ZrMoGeS6 (P3m1) by LDA -> volume 18.2 Å³ per atom